DFT results

| crystal | space group | case | functional | remark | distance from the Ag atom to its nearest neighbour, Te (charge -1) [Å] |
|---|---|---|---|---|---|
| Mg3CdTe4 | P-43m | interstitial Ag (Ag_i), an ordered alloy | DD-RSH-CAM | the guest may have taken a host atom's site | 2.72 |